{"compound": "HgNiPt4", "space_group": "P4/mmm", "method": "DFT-LDA", "polycrystalline shear wave velocity [km/s]": 1.729, "Debye temperature derived from elastic moduli [K]": 238.1}
{"compound": "Pd4TiHf", "space_group": "Pmma", "method": "PET-OMat-S (machine-learned potential)", "remark": "doubtful: it relaxed to a cell whose proportions differ from the given one's by over 8%", "polycrystalline shear wave velocity [km/s]": 1.845, "Debye temperature derived from elastic moduli [K]": 244.5}